Simulation summary

At the DFT (r2SCAN) level, tetragonal GePdNi$_{2}$Si$_{2}$ [P4mm] (in the PtPdNi$_{2}$Si$_{2}$ lattice) shows a density of states N(E) averaged over approximately E$_{F}$ ± 0.2 eV of 0.405 states/eV per atom, a Drude plasma energy ħω_p averaged over directions of 5.389 eV, an intraband plasma energy for polarisation parallel to the basal plane of 5.250 eV, an ω$_{p}$ ∥ c of 5.656 eV, an orientationally averaged ρλ figure of merit of 10.65 10⁻¹⁶ Ω m² and a bulk resistivity × MFP, basal plane of 10.99 10⁻¹⁶ Ω m².
According to GFN1-xTB (tight binding), tetragonal Ga$_{3}$BP$_{4}$ [P$\bar{4}$m2] (remark: without LO-TO splitting) has a highest Γ-point phonon frequency of 573 1/cm.
At the PET-OMAD-S (machine-learned potential) level, orthorhombic Ga$_{5}$P$_{2}$As$_{2}$Sb [Imm2] shows an E$_{f}$ of -0.3 eV atom⁻¹.
At the r²SCAN+rVV10 level, orthorhombic FrNiH [Cmcm] shows a mean atomic volume of 23 Å³/atom.